Simulation summary

Q: What does r²SCAN with HSE06 band edges give for a Cl dopant on an O site in cubic PoO2 (No. 225)?
A: The transition level ε(0/1+) measured down from the CBM is 0.00 eV.

Q: What does r²SCAN+U give for the tetragonal SrMnF4(001) surface (No. 88) (outermost layer 2 F, subsurface SrMn)?
A: The surface energy σ is 0.6 J/m2.

Q: What does HSE06 give for Te on As's site next to a vacancy of In in CuAu-I ordered InGaAs2 (P-4m2) (an ordered alloy)?
A: The transition level ε(1−/0) measured from the VBM is 0.21 eV, the transition level ε(1−/0) measured down from the CBM is 0.41 eV, the transition level ε(2−/1−) measured from the VBM is 0.45 eV and the transition level ε(2−/1−) measured down from the CBM is 0.18 eV.

Task: estimate the HSE06 result for the orthorhombic TlHgAsS3(111) surface (No. 64) (outermost layer S (out of TlS), subsurface Hg, S, As (out of AsS), S (out of AsS), As (out of AsS), S, Hg, S (out of AsS), Tl, Tl (out of TlS) and S, from the bulk band edges).
Answer: ionization potential 6.3 eV

Q: What does HSE06 give for a P dopant on a Si site in monoclinic GeSi2O6 (No. 15)?
A: The transition level ε(1−/1+) measured from the VBM is 5.14 eV and the transition level ε(1−/1+) measured down from the CBM is 1.49 eV.

Q: What does r²SCAN with HSE06 band edges give for Te on As's site in Ca5Ga2As6 (Pbam) (site 4h at 0.16 0.1 0.5)?
A: The zero-phonon transition energy for hole capture by the q = 0 defect is 0.52 eV, the relaxation energy for hole capture in charge state 0 is 0.40 eV, the ⟨ħω⟩ (h⁺ capture, initial q = 0) is 19 meV, the lower bound on the Huang–Rhys factor S for hole capture in charge state 0 is 20.6 and the classical energy barrier for hole capture by multiphonon emission at charge 0 is 0.01 eV.

Task: estimate the r2SCAN result for H_i diffusion in rhombohedral LaAlO3 (q = +1) (remark: this method missed its lab check).
Answer: 3D migration barrier 0.21 eV

Q: What does r2SCAN give for the (010) surface of Gd2NCl3 (Pbcn) (ending in 0.5 Cl (out of NCl) over Gd, Cl, NCl0.5 (out of NCl) and Cl, from the bulk band edges)?
A: The electron affinity is 2.7 eV.

Task: estimate the HSE06 result for a Nd dopant on a Zn site in rhombohedral MgZnSe2 (No. 160) (remark: 4f levels left out).
Answer: transition level ε(0/1+) measured from the VBM 2.73 eV and transition level ε(0/1+) measured down from the CBM 0.04 eV

Task: estimate the r²SCAN with HSE06 band edges result for Nb on Mo's site in In6MoO12 (R-3).
Answer: transition level ε(1−/1+) measured from the VBM 1.00 eV and transition level ε(1−/1+) measured down from the CBM 2.67 eV

Q: What does r2SCAN give for the orthorhombic SrIrSi2(010) surface (No. 63) (outermost layer half a plane of Sr, subsurface Ir and, on the other side, outermost layer half a plane of Sr, subsurface Si)?
A: The mean specific surface energy is 1.36 J/m2 and the mean tensile surface stress averaged over in-plane directions is 2.0 N/m.

Task: estimate the r2SCAN result for N on O's site next to Si on Hf's site in monoclinic HfO2 (P21/c) (remark: N_O–Si_Hf(+4) has rearranged away from the named sites).
Answer: transition level ε(3+/4+) measured from the VBM 0.26 eV

Task: estimate the r2SCAN result for the rhombohedral Sc6WO12(10-11) surface (No. 148) (outermost layer 2 O, subsurface Sc).
Answer: displacement of surface oxygen atoms away from the middle of the slab -0.06 Å

Task: estimate the r2SCAN result for the trigonal SrAl2Si2(0001) surface (No. 164) (outermost layer Al, subsurface Si).
Answer: work function φ 4.4 eV

Task: estimate the HSE06 result for the orthorhombic Ba4P2O(001) surface (No. 64) (outermost layer half a plane of Ba, subsurface Ba, from the bulk band edges).
Answer: electron affinity 0.5 eV

Task: estimate the r²SCAN with HSE06 band edges result for interstitial Al in Ba3Al2F12 (Pnnm) (in the growth that favours it most).
Answer: formation energy (charge -3, Fermi level at VBM) 29.58 eV